orthorhombic molybdenum boride (Mo5B3) (space group Fmmm), boron-site gallium (10-fold site), 1 in 12
functional: MACE-MPA-0 (machine-learned potential)
substitution energy: 0.44 eV

monoclinic Zr-Al-Pb compound Zr5AlPb2 (space group C2/c), aluminum-site tin, 1 in 4
functional: r2SCAN
substitution energy: -0.31 eV

monoclinic strontium scandium tantalum oxide (Sr2ScTaO6) (space group C2/m), tantalum-site molybdenum, 1 in 4
functional: PBEsol
substitution energy: 3.84 eV

YTaN2 (space group Pnma), Ti substituting for Y, 1 in 8
functional: r2SCAN+D3(BJ)
substitution energy: 1.76 eV

trigonal AlGa7N6As2 (space group P3m1), gallium-site silicon (site 4 of 7), 1 in 21
functional: r2SCAN
substitution energy: 0.43 eV

BC8 Si, substitutional cadmium impurity, 1 in 64
functional: r2SCAN+rVV10+SOC
remark: doubtful: it includes the strain energy of another functional's geometry
substitution energy: 1.37 eV

BaCu3S3 (space group R-3), I substituting for S, 1 in 12
functional: PET-OMAD-S (machine-learned potential)
substitution energy: 0.10 eV

rhombohedral magnesium bismuth oxide (MgBiO3) (space group R3), magnesium-site calcium (site 1 of 2), 1 in 8
functional: LDA
remark: doubtful: it includes the strain energy of another functional's geometry
substitution energy: -1.11 eV

trigonal Au-Cu-Sn compound AuCuSn2 (space group P3m1), tin-site indium (site 4 of 8), 1 in 24
functional: PET-MAD-S 1.6 (machine-learned potential)
substitution energy: -0.16 eV

tetragonal zirconium niobium silicide (Zr2NbSi2) (space group P4/mbm), niobium-site tungsten, 1 in 6
functional: HSE06
remark: doubtful: it includes the strain energy of another functional's geometry
substitution energy: 0.72 eV

monoclinic Ti-Bi compound TiBi4 (space group C2/c), titanium-site zirconium, 1 in 6
functional: PET-OMat-S (machine-learned potential)
substitution energy: -0.05 eV

orthorhombic MgSiN2 (space group Pna21), Sb substituting for Mg, 1 in 8
functional: TPSS
remark: doubtful: it includes the strain energy of another functional's geometry
substitution energy: 6.19 eV

3R-AlCuO2, copper-site antimony, 1 in 13
functional: PBEsol
substitution energy: 1.10 eV

α-AlF3 (space group R-3c), fluorine-site oxygen, 1 in 24
functional: SevenNet-l3i5 (machine-learned potential)
substitution energy: 3.71 eV

orthorhombic Ni-Ag-Cu-In compound NiAgCu2In8 (space group C222), copper-site cobalt (next to 8 In and 2 Ni), 1 in 6
functional: BEEF-vdW
remark: doubtful: it includes the strain energy of another functional's geometry
substitution energy: 0.18 eV

C15 Co2Ti, titanium-site potassium, 1 in 8
functional: PBEsol
substitution energy: 5.28 eV

tetragonal Be-Pd compound Be12Pd (space group I4/mmm), palladium-site nickel, 1 in 4
functional: HSE06
substitution energy: 1.09 eV

ZrTiPd2Cu2In2 (space group P-4m2), Ge substituting for In (14-fold site), 1 in 8
functional: HSE06
remark: doubtful: it includes the strain energy of another functional's geometry
substitution energy: 0.09 eV

tetragonal ScAsTe (space group P4/nmm), arsenic-site germanium, 1 in 8
functional: r2SCAN+SOC
remark: doubtful
substitution energy: 0.49 eV

Ir3ZnGa2 (space group P4/mmm), Mg substituting for Zn, 1 in 4
functional: r2SCAN
substitution energy: -0.56 eV

CdZnSeTe (space group Pm), Bi substituting for Te (next to 1 Cd and 3 Zn), 1 in 8
functional: PBEsol
substitution energy: 1.99 eV

rhombohedral SnGe4SSe4 (space group R3m), tin-site aluminum, 1 in 4
functional: MACE-MPA-0 (machine-learned potential)
substitution energy: -0.37 eV

LaAuS2 (space group Pc), As substituting for S (next to 2 Au), 1 in 16
functional: HSE06
substitution energy: 1.87 eV

tetragonal cadmium zinc sulfide (Cd3ZnS4) (space group P-4m2), cadmium-site gallium (site 2 of 2), 1 in 12
functional: HSE06
remark: doubtful: it includes the strain energy of another functional's geometry
substitution energy: 1.13 eV

Tl2TeCl2Br4 (space group C2/m), Cd substituting for Tl, 1 in 8
functional: r2SCAN
substitution energy: 1.39 eV

cubic Mo-Cr compound MoCr2 (space group Fd-3m), chromium-site vanadium, 1 in 16
functional: r2SCAN-L
substitution energy: -0.20 eV

tetragonal La-Ir-Pd-Al compound La2Ir3PdAl4 (space group P-4m2), palladium-site cadmium, 1 in 4
functional: TM
remark: doubtful: it includes the strain energy of another functional's geometry
substitution energy: 1.90 eV

alpha-Zn3P2, zinc-site selenium (site 3 of 3), 1 in 24
functional: r2SCAN
substitution energy: 1.54 eV

tetragonal Sc-Zn-In compound Sc12ZnIn3 (space group P4/mmm), indium-site lead (site 2 of 2), 1 in 6
functional: PET-OMat-S (machine-learned potential)
substitution energy: 0.05 eV

orthorhombic MoSTe (space group Pnma), sulfur-site bromine, 1 in 8
functional: BEEF-vdW
remark: doubtful: it includes the strain energy of another functional's geometry
substitution energy: 1.58 eV

monoclinic Al2Ga3N4P (space group Cm), gallium-site lead (next to 4 N), 1 in 9
functional: SOGGA
substitution energy: 3.23 eV

β-Ti3Au (space group Pm-3n), Ag substituting for Ti, 1 in 24
functional: r2SCAN
substitution energy: 1.21 eV